DFT results

NiPtPoO₆ (No. 102) / DFT-HSE06 / maximum absolute site-projected moment within Ni spheres: 1.67 Bohr magnetons